{"formula": "uncovered W(100) substrate", "case": "one impact of a neutral 8 eV He atom, incident along the normal, on a line that passes 1.08 Å from W at the top and 1.44 Å from W 1.5 Å below the top, slab at 0 K", "xc": "r2SCAN molecular dynamics", "remark": "one trajectory, not a mean", "kinetic energy of the atoms that stay (at the run's end, after 115 fs) [eV]": 0.16, "gain in potential energy (at the run's end, after 115 fs) [eV]": 0.43, "energy carried off by the damping that stands for the surrounding solid (at the run's end, after 115 fs) [eV]": 0.03}
{"formula": "uncovered Pt(111) substrate", "case": "one impact of a neutral 14.3 eV Xe atom, incidence angle 45° from the surface normal, impact parameters 1.72 and 1.99 Å to two top-layer Pt atoms, slab at 0 K", "xc": "r2SCAN molecular dynamics", "remark": "one trajectory, not a mean", "kinetic energy of the atoms that stay (at the run's end, after 323 fs) [eV]": 2.36, "gain in potential energy (at the run's end, after 323 fs) [eV]": 1.99, "energy carried off by the damping that stands for the surrounding solid (at the run's end, after 323 fs) [eV]": 0.98}
{"formula": "rearranged form of amorphous SiO2 with F", "case": "one impact of a neutral 35 eV Ar atom, incident along the normal, aimed at a point 0.1 Å from the middle of the widest gap between the top atoms, on a line that passes 1.84 Å from F 0.5 Å below the top and 1.56 Å from O 1.2 Å below the top, slab at 0 K", "xc": "r2SCAN molecular dynamics", "remark": "the total energy wasn't well conserved; one trajectory, not a mean; a learned potential made the glass", "kinetic energy of the atoms that stay (at the run's end, after 489 fs) [eV]": 8.52, "gain in potential energy (at the run's end, after 489 fs) [eV]": 8.59, "energy carried off by the damping that stands for the surrounding solid (at the run's end, after 489 fs) [eV]": 17.80}
{"formula": "hydrogen-terminated silicon (100) in the 2×1 reconstruction (one H at each end of every dimer)", "case": "one impact of a neutral 25 eV Ar atom, incident along the normal, on a line that passes 0.35 Å from H 1.4 Å above the top and 0.28 Å from Si at the top, slab at 0 K", "xc": "r2SCAN molecular dynamics", "remark": "one trajectory, not a mean", "kinetic energy of the atoms that stay (at the run's end, after 420 fs) [eV]": 4.86, "gain in potential energy (at the run's end, after 420 fs) [eV]": 13.22, "energy carried off by the damping that stands for the surrounding solid (at the run's end, after 420 fs) [eV]": 6.00}
{"formula": "monolayer MoS2", "case": "one impact of a neutral 25 eV Ar atom, incident along the normal, aimed at a point 0.1 Å from the highest Mo atom, on a line that passes 1.77 Å from S at the top and 1.80 Å from S at the top, slab at 0 K", "xc": "r2SCAN molecular dynamics", "remark": "one trajectory, not a mean", "kinetic energy of the atoms that stay (at the run's end, after 396 fs) [eV]": 5.98, "gain in potential energy (at the run's end, after 396 fs) [eV]": 12.54, "energy carried off by the damping that stands for the surrounding solid (at the run's end, after 396 fs) [eV]": 1.87}
{"formula": "pristine monoclinic HfO2(-111)", "case": "one impact of a neutral 50 eV Ar atom, incident along the normal, aimed at a point 0.1 Å from the middle of the widest gap between the top atoms, on a line that passes 0.30 Å from O 2.0 Å below the top and 1.78 Å from Hf 1.5 Å below the top, slab at 0 K", "xc": "r2SCAN molecular dynamics", "remark": "one trajectory, not a mean", "kinetic energy of the atoms that stay (at the run's end, after 285 fs) [eV]": 14.31, "gain in potential energy (at the run's end, after 285 fs) [eV]": 25.12, "energy carried off by the damping that stands for the surrounding solid (at the run's end, after 285 fs) [eV]": 10.84}
{"formula": "uncovered Mo(110) substrate", "case": "one impact of a neutral 5 eV F atom, normally incident on a substrate at 0 K, aimed 0.1 Å off the outermost molybdenum atom, along a line 0.10 Å from top-layer molybdenum and 1.47 Å from molybdenum 2.1 Å beneath the top", "xc": "r2SCAN molecular dynamics", "remark": "the total energy wasn't well conserved; one trajectory, not a mean", "kinetic energy of the atoms that stay (at the run's end, after 111 fs) [eV]": 0.99, "gain in potential energy (at the run's end, after 111 fs) [eV]": 2.17, "energy carried off by the damping that stands for the surrounding solid (at the run's end, after 111 fs) [eV]": 0.02}
{"formula": "graphite (0001)", "case": "one impact of a neutral 5 eV Ar atom, incidence angle 45° from the surface normal, impact parameters 1.90 and 1.47 Å to two top-layer C atoms, slab at 0 K", "xc": "r2SCAN molecular dynamics", "remark": "the total energy wasn't well conserved; one trajectory, not a mean", "kinetic energy of the atoms that stay (at the run's end, after 218 fs) [eV]": 1.36, "gain in potential energy (at the run's end, after 218 fs) [eV]": 0.53, "energy carried off by the damping that stands for the surrounding solid (at the run's end, after 218 fs) [eV]": 0.48}